DFT results

cubic BN, Be–vacancy defect pair (Be_B–V_N), charge +1, spin 1/2, about C3v symmetry, nucleus: B with 4 N at 1.55 to 1.57 Å, 2.57 Å from the atom with the most spin, mean of 3 alike, the lower in isotropic coupling's size of 2 such / PBEsol on HSE06 geometries / a_iso(¹¹B) 2.48 MHz / A_dip(¹¹B) (A∥ = A_iso + 2A_dip) 0.67 MHz / net unpaired spin inside the atomic Voronoi polyhedron 0.003 electrons